Simulation summary

LaYTaNbO8 (#5) was studied in DFT-HSE06 (remark: doubtful: it includes the strain energy of another functional's geometry), where its energy of mixing from La2TaNbO8 and Y2TaNbO8 in the C2 structure equals 13.09 meV/atom.